a learned potential (on structures that it relaxed and DFT didn't) predicts that scheelite-type ZrGeO4 (ion: O, by: vacancy, directions: 1) has a migration barrier for O by vacancies along the easiest path, by a learned potential of 1.38 eV.